Simulation summary

1. monoclinic HfO2 [P2_1/c, no. 14], Cr_Hf, charge -2, spin 2, about C1 symmetry, nucleus: O with 3 Hf at 2.06 to 2.15 Å, 2.71 Å from the atom with the most spin: HSE06 hybrid DFT (remark: the sign means little, as η is near 1) ¹⁷O NQCC -0.63 MHz, electric field gradient asymmetry parameter 0.93